According to DFT-r2SCAN, La₂IrPdCu (P4/nmm) has a lightness in the CIE L*a*b* color space of 77, a CIELAB a* of 1, a b* of -1 and a CIELAB chroma of 2.